DFT results

formula; space group; functional; mass per unit volume [g/cm^3]; decomposition energy ΔEd (compound minus competing phases) [meV/atom]
CsTiCl3; Pm-3m; r2SCAN+U; 3.47; 25